Within r2SCAN, Cl_Ti at the (131) twin boundary in C54 TiSi2 (substituting for Ti 0.4 Å from the boundary plane, one solute atom per 0.73 nm², with a the shortest axis and c the longest) (remark: not checked against measurements; the solute relaxes over 1 Å off that site) is found to have a ΔE_seg from a substitutional site in bulk TiSi2 (negative = attractive) of -0.59 eV.